Task: estimate the r2SCAN+U result for barium magnesium cobalt fluoride (BaMgCoF6) (C2/c).
Answer: Co local moment 2.64 Bohr magnetons